DFT results

formula, symmetry, system, method, remark, result, measured
one nitrogen atom introduced into the amorphous TiSi structure, -, "in one cell, at the highest saddle of the easiest endless path, with nearby atoms Ti 1.93, Si 1.95, Si 2.01, Ti 2.02, Ti 2.04 Å away, without zero-point energy", PBEsol on rescaled r2SCAN geometries, not checked against measurements; for H in metallic glasses such barriers are mostly above the measured ones; a learned potential made the glass, activation energy Q_p for permeation from gaseous N2 on a per-atom basis -0.08 eV, -
reaction Al(dmap)Cl* → AlCl* + dmap* on Al-terminated θ-CuAl2(001), -, dmap: 1-dimethylamino-2-propoxide, rev-vdW-DF2, DFT didn't follow the whole path, "TS Al···O distance (bond cleavage) 2.71 Å; ν_imag of the transition state (magnitude, slab frozen) 81 1/cm; net Bader charge on the adsorbate in the activated complex -1.18 e; ΔZPE‡ (forward) -0.05 eV", -
gas-phase silylation reaction AlH(CH3)2 + SiH4 → Al(SiH3)(CH3)2 + H2, -, -, ωB97X-D3(BJ), -, newly formed Al–Si bond distance in product 1 2.45 Å; MBO(Al–Si) for the new bond in the first product 0.90; first product's Hirshfeld charge on aluminum 0.51 e; distance between the two newly bonded H atoms in the second product 0.76 Å; Mayer bond order of the new H-H bond in the second product 1.00, -
GaAs (gallium arsenide), -, Mn at the Ga position, r2SCAN with HSE06 band edges, "spin-orbit coupling matters here, and is left out; less sure for a partly filled d or f shell; this method missed its lab check", E(−/0) - E_VBM 0.24 eV; E_CBM - E(−/0) 1.11 eV, "GaAs (F-43m): defect level above the valence band 110 meV (for Mn, acceptor); GaAs (zincblende, F-43m): defect level above the valence band 0.1 eV (for Mn, acceptor)"
gas-phase ion-pair formation e⁻ + AlBr3(SMe2) → AlBr3⁻ + Me2S⁺ + e⁻, -, -, PBE0-D3(BJ)//ωB97X-D3(BJ), not checked against measurements, "E_th (thermochemical, 0 K) 8.14 eV", -
amorphous SiO2 on rutile SnO2(101), -, Sn atom (bonded to 6 O at 1.98 to 2.12 Å; 1.3 Å into the rutile SnO2 from the interface) in a stack, PBEsol ΔSCF on HSE06 geometries, atoms' shifts narrowly missed their lab check; one small model of the interface, core-level Sn 3d binding-energy shift (relative to the mean line inside the rutile SnO2) 0.34 eV; initial-state part of the Sn 3d shift (relative to the mean line inside the rutile SnO2) 0.19 eV; final-state (screening) part of the Sn 3d shift (relative to the mean line inside the rutile SnO2) 0.15 eV, -
metathesis reaction AlCl3 + Al(C2H5)3 → Al(C2H5)Cl2 + Al(C2H5)2Cl in the gas phase, -, -, ωB97M-V//ωB97X-D3(BJ), not checked against measurements, molar reaction enthalpy Δ_rH at T = 298 K -39.1 kJ mol⁻¹; ΔG of reaction at 100 °C and 1 bar -45.2 kJ mol⁻¹; ΔG of reaction at 200 °C and 1 bar -46.8 kJ mol⁻¹; ΔG of reaction at 300 °C and 1 bar -48.4 kJ mol⁻¹; ΔG of reaction at 400 °C and 1 bar -50.1 kJ mol⁻¹, -
a Si dangling bond (backed by three Si) with added H near the interface of Al2O3 on Si(001), -, "0.9 Å into the Si from interface 1, the upper (001) face of Si against Al2O3", DFT-HSE06, one site in one model; shallow levels aren't counted; a lower structure may be missing, stable defect charge state q from VBM to CBM of Si 0.00 e, -
C in place of one Co atom 0.7 Å below the Si-terminated CoSi2(111) surface, -, -, RPBE on rescaled rev-vdW-DF2 geometries, the same calculation in rev-vdW-DF2 missed its lab check on pure metals; the thin clean slab is slightly more stable with its upper planes slid, "substitutional incorporation energy of C from CH4 gas, with 2 H2 released and the displaced Co placed in ferromagnetic solid Co 4.31 eV; segregation energy relative to the equivalent site 3.8 Å below the surface (negative if this site is favored) -0.27 eV", -
gaseous TiCp(NH2)3⁻, -, "doublet, anion of: triamido(cyclopentadienyl)titanium", ωB97X-D3(BJ), -, vibrational zero-point energy 4.233 eV, -
the aqueous half-reaction [SnF2(OH)4]²⁻ + 2 H⁺ + 2 e⁻ ⇌ [SnF2(OH)2]²⁻ + 2 H2O, -, -, r2SCAN-D4/SMD//B3LYP-D4 with no outer waters, the same calculation in ωB97M-V/SMD missed its lab check; the method's mean absolute error on like measurements is 0.26 V, E°_red (vs. SHE) -0.18 V, -
reaction in water of the H2PO4⁻ anion with the silicon nitride model compound SiF3-NHSiH3 to break the Si–N bond, -, "with 3 extra explicit water molecules and 1 M etchant, via an associative route other than the lowest route identified", r2SCAN-D4/SMD//B3LYP-D4, this method missed its lab check; ωB97M-V's Si-N barriers are far below those from measured etch rates, Gibbs free energy barrier at 25 °C (largest rise from the reactants or any preceding minimum) 34.7 kJ mol⁻¹, -
intermediate of the gas-phase silylation Rh(C2H4)2Cp + SiH4 → Rh(C2H4)2(SiH3) + CpH, -, "S = 0, its only reacting bonds being the original Rh–C and the newly formed Rh–Si", ωB97M-V//ωB97X-D3(BJ), not checked against measurements, ΔH(298 K) relative to separated reactants 83.4 kJ mol⁻¹, -
W, Im-3m, Fe on W's site at the top of the slip by 1/2[11-1] on (112), DFT-r2SCAN, not checked against measurements, "ΔE_seg (site adjacent to the fault plane, nearest position, negative = segregation favored) -0.598 eV", -
O vacancy with added F near the amorphous HfO2/amorphous InGaZnO4 interface, -, "depth in a-InGaZnO4 = 0.8 Å, relative to interface 1", HISS, one site in one model; shallow levels aren't counted; includes a wider rearrangement of the stack, stable charge state across the a-InGaZnO4 band gap 1 e, -
clean (0001) surface of ruthenium, -, "surface Ru atom (bonded to H and 9 Ru, and to C and Si of the adsorbate; 0.1 Å above the adsorbate-free surface's top heavy atom; one of 2 alike) beside reacted SiHMe3 (split into C3H9Si (on Ru) and H (on Ru)), adsorbate coverage of 0.99 per nm²", r2SCAN+rVV10, other products may be lower, d(Ru–H) 2.04 Å; shortest Ru–Ru bond length 2.62 Å; longest Ru–Ru bond length 2.74 Å; r(Ru_surf–C_ads) 2.50 Å; r(Ru_surf–Si_ads) 2.70 Å, -
amorphous phase of Si2N2O, -, one Ar atom, rev-vdW-DF2 on r2SCAN+rVV10 geometries, not checked against measurements; a learned potential made the glass; in some cells counted from a lower form of the glass, "median E_a for diffusion (highest transition state on the easiest route through the glass vs. the most stable site, n = 5 cells) 4.06 eV", -
bare Cu(111), -, "reaction Hf(NMe2)4 → Hf(NMe2)3* + NMe2* (Hf(NMe2)4 = tetrakis(dimethylamido)hafnium) at a full inhibitor layer of HCOOH (bound by HCOOH → CHO2* + ½ H2; 6.7 per nm²), 1.48 nm² cell, gas at 10 Pa", transition-state theory on optB88-vdW//r2SCAN+rVV10, "not checked against measurements; a lower path may exist; the inhibitors move aside, over an unknown barrier; the product can fall back, so it assumes a further step that takes 1 s; with estimated vibrations", "log10 of the net turnover frequency in s⁻¹ at 150 °C, neglecting competing reactions -3.3; log10 of the net turnover frequency in s⁻¹ at 250 °C, neglecting competing reactions -6.2; log10 of the net turnover frequency in s⁻¹ at 350 °C, neglecting competing reactions -8.1", -
polar o-ZrO2 with 6.25% of the cations replaced by Er and 1.56% of the O sites left vacant as compensation, -, "one Zr30Er2O63 quasi-random supercell as a single-domain (001) film, equibiaxial strain of 0%, Voigt axes set with 1 on the long axis and 3 on the polarization vector counted from the fluorite structure", r2SCAN+rVV10, not checked against measurements, stiffness tensor element c11 360 GPa; stiffness tensor element c22 375 GPa; stiffness tensor element c33 370 GPa; stiffness tensor element c23 125 GPa; stiffness tensor element c13 113 GPa; stiffness tensor element c12 146 GPa, -
amorphous InGaZnO4 with a low mass density of 4.75 g cm⁻³, -, "O atom (bonded to 1 In and 2 Ga; 2.96 Å from the defect) at an O vacancy holding one H (charge -1; as H on metal; the missing O was bonded to 1 In, 2 Ga and 1 Zn; nearest metals Ga at 1.9 Å, Ga at 2.2 Å, In at 2.3 Å, Ga at 2.9 Å and Zn at 3.0 Å)", LAK on r2SCAN geometries, "such values missed their lab check; a learned potential made the glass; metals trap two of the electrons, and in HSE06 such forms are almost never as stable as charge +1", C_Q (e²qQ/h) of ¹⁷O 5.38 MHz, -
"a-MoO3 (4.1 OH/nm², model of Mo native oxide) vs. a-SiO2 (4.1 OH/nm²)", -, "initial uptake of (ethylcyclopentadienyl)(pyrrolyl)ruthenium with no inhibitor, p_precursor = 10 Pa", transition-state theory on optB88-vdW//r2SCAN+rVV10 (no better than guessing on published processes), "r2SCAN+rVV10 missed its lab check on sticking probabilities; first steps on ideal surfaces, not a film's selectivity; one patch of a glass that a learned potential made; the slab has a lower form; this approach missed its lab check on selectivity; uptake on SiO2 is rough; uptake on oxidised Mo is rough", "orders of magnitude in uptake-rate ratio, oxidized Mo over SiO2, at 150 °C 0.0; orders of magnitude in uptake-rate ratio, oxidized Mo over SiO2, at 350 °C 2.1", -
"molecular O2 trapped interstitially in an amorphous In/Ga/Zn oxide, In:Ga:Zn = 4:1:1", -, "site next to a void, relaxing at q = 0 to triplet O2 with no O–metal bonds, Fermi level at the CBM, referenced to gas-phase O2", DFT-r2SCAN, "a learned potential made the glass; not checked against measurements, and a related check on crystals missed; without dispersion; one site in one model; in a larger cell the conduction band may take its electrons", charged-state formation energy (q = -2) 0.23 eV, -
elementary step Nb(CH3)2Cl2* + * → Nb(CH3)Cl2* + CH3* on Si-terminated NbSi2(10-12), -, -, RPBE//rev-vdW-DF2, this method puts whole depositions too far uphill; the surface itself rearranges, Δ_rE for separately adsorbed species -1.37 eV, -
tetragonal Ta3Ru5B2, P4/mbm, crystal structure from r2SCAN, r2SCAN + Boltzmann transport with a constant relaxation time, this method missed its lab check on Hall coefficients for a constant mean free path; so anisotropic that a polycrystal's value can lie far from the mean, "weak-field ordinary Hall coefficient at 295 K with the magnetic field along the a axis -8.53 ×10⁻¹⁰ m³/C; R_H (ordinary, B → 0, B ∥ c, T = 295 K, negative if electron-like) 25.8 ×10⁻¹⁰ m³/C; orientationally averaged weak-field ordinary Hall coefficient at 295 K 2.92 ×10⁻¹⁰ m³/C", -